Computed values

first transition state in the aqueous cleavage of the B-O bond of B(OH)2-OSi(OH)3 (a cluster model of borosilicate glass) by OH⁻, 2 further explicit waters, etchant at 1 mol/L, associative path; at this point: B-O forms / ωB97M-V/SMD//B3LYP-D4 / B-O Wiberg bond order (bond to the leaving group): 0.87 / intrinsic atomic orbital charge on the central B: 0.90 e / intrinsic atomic orbital charge on the leaving O: -0.91 e / B-O Wiberg bond order (forming bond): 0.35